First-principles data

r²SCAN run on BaAg4In2Al [R-3m, #166] (remark: metallic, and in good metals electrons carry most of the heat) finished: bulk-to-shear modulus ratio = 3.67, P-wave velocity V_P = 3.18 km/s, transverse sound velocity = 1.42 km/s, v_m = 1.61 km/s, Debye temperature (Θ_D) = 167 K, theoretical minimum κ_L = 0.41 W/m-K
r²SCAN run on Zr6ZnIn5 [Cmmm] (remark: metallic, and in good metals electrons carry most of the heat) finished: bulk-to-shear modulus ratio = 2.03, P-wave velocity V_P = 4.67 km/s, transverse sound velocity = 2.55 km/s, v_m = 2.84 km/s, Debye temperature (Θ_D) = 305 K, theoretical minimum κ_L = 0.71 W/m-K
r²SCAN run on ScHfNi2Ga4 [Amm2, #38] (remark: metallic, and in good metals electrons carry most of the heat) finished: bulk-to-shear modulus ratio = 1.68, P-wave velocity V_P = 5.36 km/s, transverse sound velocity = 3.09 km/s, v_m = 3.43 km/s, Debye temperature (Θ_D) = 413 K, theoretical minimum κ_L = 1.1 W/m-K
r²SCAN run on CaAu2F8 [P4/mcc] finished: bulk-to-shear modulus ratio = 1.21, P-wave velocity V_P = 2.87 km/s, transverse sound velocity = 1.80 km/s, v_m = 1.98 km/s, Debye temperature (Θ_D) = 234 K, theoretical minimum κ_L = 0.56 W/m-K